DFT results

formula & symmetry & case & functional & remark & result \\
\hline
clean Si(001)-2×1 & - & band of the Ge-H stretch of GeH2 bonded to Ge (mixed with the antisymmetric Ge-H stretch of GeH2 bonded to two Ge; the higher in wavenumber of 2 such; one mode per cell) at the reacting site after the step Ge2H6(g) → Ge2H5* + H* (at the two atoms of one dimer (bare Si and bare Ge)), 2.4 nm² cell & r2SCAN+rVV10 & the product may have lower forms & harmonic wavenumber 2134 cm-1; anharmonic wavenumber (Morse estimate) 2056 cm-1; harmonic wavenumber with D in place of H 1521 cm-1 \\
(SH + H)/Ge(100)-(2×1) with one pair on every dimer and all pairs oriented alike along the row & - & band of the Ge-S stretch of SH bonded to Ge (2 modes per cell) at the reacting site before the step S-H* + SiMe3(NMe2) → S-SiMe3* + HNMe2, cell covering 1.3 square nanometres & PBEsol & - & harmonic wavenumber (intensity-weighted mean) 363 cm-1 \\
bare Ru(0001) & - & band of the C-C stretch of CH bonded to two C and Ru (the 3rd highest in wavenumber of 5 such; one mode per cell) at the reacting site after the step RuCp2 → Ru(C5H5)* + C5H5*, 1.0 nm² cell & r2SCAN+rVV10 & such values missed their lab check in r2SCAN+rVV10; the product may have lower forms & harmonic wavenumber 1127 cm-1; harmonic wavenumber with D in place of H 1070 cm-1 \\
diamond (C) & - & substitutional O complexed with substitutional Sn (O$_{C}$–Sn$_{C}$), charge -2, C1 but nearly Cs symmetry, further mode above the host's phonon bands: the only one, largest on a C with 4 C as neighbours & r²SCAN & - & harmonic wavenumber 1407 cm-1 \\
amorphous SiO2 with 4.1 OH per nm² & - & band of the rock of CH3 bonded to N (mixed with the rock of CH3 bonded to C; the higher in wavenumber of 2 such; 2 modes per cell) at the reacting site before the step (O)2Hf(NEtMe)2* + H2O → (O)2Hf(NEtMe)(OH)* + HNEtMe (earlier: Hf(NEtMe)4 binds at O-H and loses NEtMe as HNEtMe, then the grafted group loses NEtMe as HNEtMe to another O-H), 1.5 nm² cell & rev-vdW-DF2 & such values missed their lab check in r2SCAN+rVV10; one small patch, and a learned potential made the glass & harmonic wavenumber (intensity-weighted mean) 1199 cm-1 \\
amorphous Si3N4 with 4.3 NH2 and 4.3 NH per nm² & - & band of the antisymmetric N-H stretch of NH2 bonded to Si (the higher in wavenumber of 2 such; one mode per cell) at the reacting site after the step N-H* + SiMe3(NMe2) → N-SiMe3* + HNMe2, 1.2 nm² cell & r2SCAN+rVV10 & such values missed their lab check in r2SCAN+rVV10; one small patch, and a learned potential made the glass; the product may have lower forms & harmonic wavenumber 3590 cm-1; anharmonic wavenumber (Morse estimate) 3433 cm-1; harmonic wavenumber with D in place of H 2644 cm-1 \\
hydroxylated (0001) surface of α-Al$_2$O$_3$ at a bridging OH coverage of 15.3 nm⁻² & - & band of the bend of OH bonded to two Al and Ru (the 3rd highest in wavenumber of 3 such; 2 modes per cell) at the reacting site after the step O-H* + Ru(EtCp)2 → O-Ru(EtCp)* + EtCpH, cell covering 1.4 square nanometres & rev-vdW-DF2 & such values missed their lab check in r2SCAN+rVV10; the product may have lower forms & harmonic wavenumber (intensity-weighted mean) 861 cm-1 \\
amorphous InGaZnO4 with 6.9 OH per nm² & - & band of the Ga-O stretch of OH bonded to Ga (one mode per cell) at the reacting site after the step O-AlCl2* + H2O → O-AlCl(OH)* + HCl (earlier: AlCl3 monomer binds at O-H and loses Cl as HCl), 1.2 nm² cell & r2SCAN+rVV10 & such values missed their lab check in r2SCAN+rVV10; one small patch, and a learned potential made the glass; noisy force constants; the product may have lower forms & harmonic wavenumber 605 cm-1 \\
bare Mo(110) & - & band of the wag of H bonded to Mo and Si (one mode per cell) at the reacting site before the step SiH3* → SiH2* + H* (earlier: SiH4 dissociates at its bond to H), 1.1 nm² cell & PBEsol & such values missed their lab check in r2SCAN+rVV10 & harmonic wavenumber 263 cm-1 \\
zinc-blende InP & F-43m & B on In's site next to interstitial H, charge +1, C3v symmetry, local vibrational mode: the 6th highest of 10, mostly of atoms other than the defect's H and B, in a phonon gap & r²SCAN & its lab check passed, but had no case like this & harmonic wavenumber 267 cm-1 \\
3C-SiC & F-43m & C antisite on the Si site complexed with interstitial H (C$_{Si}$–H$_{i}$), 3C polytype, charge +1, C3v symmetry, local vibrational mode: the 3rd highest of 4, mostly of atoms other than the defect's H and C, in a phonon gap & HSE06 at r2SCAN's lattice & its lab check passed, but had no case like this & harmonic wavenumber (90-site cell, one k-point) 675 cm-1 \\
wurtzite GaN & P63mc & Cd on Ga's site next to interstitial F, charge -1, C1 but nearly Cs symmetry, local vibrational mode: the highest of 8, mostly of atoms other than the defect's F & RPBE at r2SCAN's lattice & - & harmonic wavenumber 813 cm-1 \\
CdTe & - & F on the Te site complexed with a vacant Cd site (F$_{Te}$–Va$_{Cd}$), charge +1, Cs symmetry, further mode above the host's phonon bands: the only one, largest on a Te with 1 Te and 2 Cd as neighbours & r²SCAN & the structure may be metastable in r2SCAN & harmonic wavenumber 163 cm-1 \\
hydroxylated hexagonal La2O3(0001), with 10.0 OH per nm² & - & band of the bend of OH bonded to Hf and two La (the 2nd highest in wavenumber of 4 such; one mode per cell) at the reacting site after the step O-HfCl3* + H2O → O-HfCl2(OH)* + HCl (earlier: HfCl4 binds at O-H and loses Cl as HCl), 1.2 nm² cell & rev-vdW-DF2 & such values missed their lab check in r2SCAN+rVV10; one of several forms of this termination; the product may have lower forms & harmonic wavenumber 788 cm-1 \\
zinc-blende ZnSe & F-43m & Cl on Se's site next to In on Zn's site, charge 0, Cs symmetry, local vibrational mode: the only one & r²SCAN & the structure may be metastable in r2SCAN & harmonic wavenumber 265 cm-1; harmonic wavenumber (64-site cell, one k-point) 266 cm-1; harmonic wavenumber (³⁷Cl in place of ³⁵Cl at the defect's Cl) 261 cm-1 \\
tungstenite (WS$_2$) & P6$_3$/mmc & N on the S site complexed with Nb on the W site (N$_{S}$–Nb$_{W}$), 2H polytype, at the measured lattice, charge 0, Cs symmetry, local vibrational mode: the 4th highest of 5, mostly of atoms other than the defect's N, in a phonon gap & r²SCAN & its lab check passed, but had no case like this & harmonic wavenumber 229 cm-1; harmonic wavenumber (¹⁵N in place of ¹⁴N at the defect's N) 229 cm-1 \\
bare Al(111) & - & band of the antisymmetric deformation of CH3 bonded to Si (6 modes per cell) at the reacting site after the step SiMe3(NMe2) → SiMe3* + NMe2*, 1.1 nm² cell & rev-vdW-DF2 & such values missed their lab check in r2SCAN+rVV10; the product may have lower forms & harmonic wavenumber (intensity-weighted mean) 1401 cm-1 \\
zinc-blende SiGe & - & Ga on the Si site complexed with interstitial O (Ga$_{Si}$–O$_{i}$), an ordered alloy, charge -1, Cs symmetry, local vibrational mode: the 3rd highest of 3, in a phonon gap & r²SCAN & its lab check passed, but had no case like this & harmonic wavenumber 255 cm-1; harmonic wavenumber (64-site cell, one k-point) 255 cm-1; harmonic wavenumber (¹⁸O in place of ¹⁶O at the defect's O) 252 cm-1 \\
amine-functionalized monoclinic HfO$_2$(001) (3.8 bridging NH$_2$ per nm², 3.8 bridging OH per nm²) & - & band of the rock of CH3 bonded to Si (the 3rd highest in wavenumber of 3 such; one mode per cell) at the reacting site after the step N-H* + SiMe3(NMe2) → N-SiMe3* + HNMe2, cell covering 1.1 square nanometres & rev-vdW-DF2 & such values missed their lab check in r2SCAN+rVV10; the product may have lower forms & harmonic wavenumber 655 cm-1 \\
bare (111)-oriented Rh & - & band of the bend of CH bonded to two C and Ru (mixed with the C-C stretch of CH bonded to two C and Ru; the 3rd highest in wavenumber of 6 such; 2 modes per cell) at the reacting site after the step RuCp2 → Ru(C5H5)* + C5H5*, cell covering 1.0 square nanometres & r2SCAN+rVV10 & such values missed their lab check in r2SCAN+rVV10; the product may have lower forms & harmonic wavenumber (intensity-weighted mean) 1066 cm-1 \\
GaAs & - & B on the Ga site complexed with a vacant As site (B$_{Ga}$–Va$_{As}$), charge +3, C3v symmetry, local vibrational mode: the highest of 2, 2-fold degenerate & r²SCAN & - & harmonic wavenumber 614 cm-1; harmonic wavenumber (64-site cell, one k-point) 611 cm-1; harmonic wavenumber (¹⁰B in place of ¹¹B at the defect's B) 642 cm-1 \\
GaP & - & Si on the Ga site complexed with Zn on the Ga site (Si$_{Ga}$–Zn$_{Ga}$), charge 0, Cs symmetry, local vibrational mode: the highest of 3, mainly a stretch of P-Si & HSE06 at r2SCAN's lattice & - & harmonic wavenumber (64-site cell, one k-point) 474 cm-1 \\